r2SCAN predicts that Ho3Ir3Ga8 (space group Immm) has an average QTAIM atomic volume of Ho of 16.0 Å3, an average QTAIM atomic volume of Ir of 21.3 Å3 and an average QTAIM atomic volume of Ga of 17.0 Å3.

r²SCAN+rVV10 predicts that C5H11NNiO7S (space group P21) has an average QTAIM atomic volume of N of 10.1 Å3, an average QTAIM atomic volume of H of 3.4 Å3, an average QTAIM atomic volume of Ni of 8.9 Å3, an average QTAIM atomic volume of C of 6.4 Å3, an average QTAIM atomic volume of O of 16.3 Å3 and an average QTAIM atomic volume of S of 26.7 Å3.

r²SCAN+U predicts that Ba2La3Cu2CmO10 (space group Amm2) has an average QTAIM atomic volume of Ba of 23.4 Å3, an average QTAIM atomic volume of La of 17.2 Å3, an average QTAIM atomic volume of Cu of 11.8 Å3, a ⟨V_Bader⟩(Cm) of 16.3 Å3 and an average QTAIM atomic volume of O of 13.2 Å3.

r2SCAN gives Zr4Zn2In5 (space group P2/m) an average QTAIM atomic volume of Zr of 17.4 Å3, an average QTAIM atomic volume of Zn of 18.1 Å3 and an average QTAIM atomic volume of In of 24.7 Å3.

r2SCAN predicts that KLiInF5 (space group C2/c) has an average QTAIM atomic volume of K of 20.1 Å3, an average QTAIM atomic volume of Li of 3.1 Å3, an average QTAIM atomic volume of In of 11.1 Å3 and an average QTAIM atomic volume of F of 17.6 Å3.

r2SCAN gives BaFe3Ge2 (space group P63/mmc) an average QTAIM atomic volume of Ba of 28.3 Å3, an average QTAIM atomic volume of Fe of 13.5 Å3 and an average QTAIM atomic volume of Ge of 22.6 Å3.

r2SCAN gives fingerite (Cu11V6O26) an average QTAIM atomic volume of Cu of 9.5 Å3, an average QTAIM atomic volume of V of 7.5 Å3 and an average QTAIM atomic volume of O of 13.1 Å3.

r²SCAN+rVV10 predicts that monoclinic Cr5Te8 (space group C2/m) has an average QTAIM atomic volume of Cr of 12.2 Å3 and an average QTAIM atomic volume of Te of 33.4 Å3.

r2SCAN gives La12Cu10O31 (space group C2) an average QTAIM atomic volume of La of 18.5 Å3, an average QTAIM atomic volume of Cu of 11.3 Å3 and an average QTAIM atomic volume of O of 13.6 Å3.

r²SCAN+rVV10 gives Cm2TeI2 (space group R-3m) a ⟨V_Bader⟩(Cm) of 22.7 Å3, an average QTAIM atomic volume of Te of 36.8 Å3 and an average QTAIM atomic volume of I of 46.6 Å3.

r2SCAN gives ordered Ba0.5Sr0.5Sn3 (space group P-6m2) an average QTAIM atomic volume of Ba of 28.0 Å3, an average QTAIM atomic volume of Sr of 21.7 Å3 and an average QTAIM atomic volume of Sn of 33.1 Å3.

r²SCAN+rVV10 predicts that HfP2Se6 (space group R3) has an average QTAIM atomic volume of Hf of 13.7 Å3, an average QTAIM atomic volume of P of 14.9 Å3 and an average QTAIM atomic volume of Se of 33.0 Å3.

r2SCAN predicts that Mg3BN3 (magnesium boron nitride) (space group P4/mmm) has an average QTAIM atomic volume of Mg of 5.1 Å3, an average QTAIM atomic volume of B of 3.0 Å3 and an average QTAIM atomic volume of N of 18.8 Å3.

r2SCAN gives ScMgSn4 (space group I4/mcm) an average QTAIM atomic volume of Sc of 13.2 Å3, an average QTAIM atomic volume of Mg of 6.4 Å3 and an average QTAIM atomic volume of Sn of 32.9 Å3.

r²SCAN+rVV10 gives Cs3SnGe2Cl9 (space group P-3m1) an average QTAIM atomic volume of Cs of 38.7 Å3, an average QTAIM atomic volume of Sn of 20.4 Å3, an average QTAIM atomic volume of Ge of 15.6 Å3 and an average QTAIM atomic volume of Cl of 31.7 Å3.

r2SCAN predicts that Cs2ZnO2 (space group P21/c) has an average QTAIM atomic volume of Cs of 35.1 Å3, an average QTAIM atomic volume of Zn of 13.3 Å3 and an average QTAIM atomic volume of O of 17.7 Å3.

r²SCAN+rVV10 predicts that MnPd2Te3 (space group P21/m) has an average QTAIM atomic volume of Mn of 12.7 Å3, an average QTAIM atomic volume of Pd of 18.8 Å3 and an average QTAIM atomic volume of Te of 30.3 Å3.

r²SCAN+U+rVV10 gives NiPdCl6 (space group P-31c) an average QTAIM atomic volume of Ni of 10.0 Å3, an average QTAIM atomic volume of Pd of 12.5 Å3 and an average QTAIM atomic volume of Cl of 25.4 Å3.

r2SCAN gives Y2PtS (space group R-3m) an average QTAIM atomic volume of Y of 15.2 Å3, an average QTAIM atomic volume of Pt of 33.2 Å3 and an average QTAIM atomic volume of S of 28.6 Å3.

r²SCAN+U gives CuZnIrO4 (space group Imma) an average QTAIM atomic volume of Cu of 9.3 Å3, an average QTAIM atomic volume of Zn of 10.9 Å3, an average QTAIM atomic volume of Ir of 12.1 Å3 and an average QTAIM atomic volume of O of 11.3 Å3.

r2SCAN gives Pd2CrSe2 (space group Ibam) an average QTAIM atomic volume of Pd of 17.1 Å3, an average QTAIM atomic volume of Cr of 10.4 Å3 and an average QTAIM atomic volume of Se of 20.3 Å3.

r2SCAN gives Ca2MgIn2 (space group P4/mbm) an average QTAIM atomic volume of Ca of 16.6 Å3, an average QTAIM atomic volume of Mg of 15.7 Å3 and an average QTAIM atomic volume of In of 48.7 Å3.

r²SCAN+rVV10 predicts that HAsO3 (metaarsenic acid) (space group P21/c) has an average QTAIM atomic volume of H of 1.7 Å3, an average QTAIM atomic volume of As of 7.0 Å3 and an average QTAIM atomic volume of O of 15.9 Å3.

r2SCAN gives Mg2Co12As7 (space group P-6) an average QTAIM atomic volume of Mg of 5.8 Å3, an average QTAIM atomic volume of Co of 11.5 Å3 and an average QTAIM atomic volume of As of 17.0 Å3.

r²SCAN+rVV10 gives Cs2RbSn2Br7 (space group I4/mmm) an average QTAIM atomic volume of Cs of 41.8 Å3, an average QTAIM atomic volume of Rb of 34.2 Å3, an average QTAIM atomic volume of Sn of 21.8 Å3 and an average QTAIM atomic volume of Br of 43.1 Å3.

r2SCAN predicts that BaLa3Ru (space group C2/m) has an average QTAIM atomic volume of Ba of 42.0 Å3, an average QTAIM atomic volume of La of 40.2 Å3 and an average QTAIM atomic volume of Ru of 34.1 Å3.

r2SCAN predicts that PtIn4Ga (space group I41/amd) has an average QTAIM atomic volume of Pt of 25.9 Å3, an average QTAIM atomic volume of In of 22.7 Å3 and an average QTAIM atomic volume of Ga of 21.6 Å3.

r2SCAN predicts that Ni2CoTe4 (space group Imma) has an average QTAIM atomic volume of Ni of 14.3 Å3, an average QTAIM atomic volume of Co of 11.9 Å3 and an average QTAIM atomic volume of Te of 27.1 Å3.

r2SCAN gives BaPd4Bi2 (space group I4/mcm) an average QTAIM atomic volume of Ba of 27.0 Å3, an average QTAIM atomic volume of Pd of 19.7 Å3 and an average QTAIM atomic volume of Bi of 25.6 Å3.

r2SCAN predicts that Sc6AuGa5 (space group Cmmm) has an average QTAIM atomic volume of Sc of 12.0 Å3, an average QTAIM atomic volume of Au of 28.4 Å3 and an average QTAIM atomic volume of Ga of 25.2 Å3.

r²SCAN+rVV10 predicts that CdInSnBr5 (space group C2/c) has an average QTAIM atomic volume of Cd of 21.4 Å3, an average QTAIM atomic volume of In of 33.5 Å3, an average QTAIM atomic volume of Sn of 23.8 Å3 and an average QTAIM atomic volume of Br of 40.1 Å3.

r2SCAN predicts that ZrSb(PO4)3 (space group R3c) has an average QTAIM atomic volume of Zr of 10.0 Å3, an average QTAIM atomic volume of Sb of 8.5 Å3, an average QTAIM atomic volume of P of 2.7 Å3 and an average QTAIM atomic volume of O of 16.6 Å3.